NbTiY2Si2 (space group P-4m2) | GGA-PBEsol (remark: without LO-TO splitting) | highest phonon wavenumber at q = 0 (without LO–TO splitting): 313 1/cm
GaNa2LuS4 (space group I-4) | PET-OMat-S (machine-learned potential) (remark: without LO-TO splitting) | highest phonon wavenumber at q = 0 (without LO–TO splitting): 340 1/cm
Cu2Mg2Ca3P4 (space group P-3m1) | MACE-MPA-0 (machine-learned potential) (remark: without LO-TO splitting) | highest phonon wavenumber at q = 0 (without LO–TO splitting): 348 1/cm
Pb3HgSe3Te (space group R3m), under 6 GPa pressure | GFN1-xTB (tight binding) (remark: without LO-TO splitting) | highest phonon wavenumber at q = 0 (without LO–TO splitting): 166 1/cm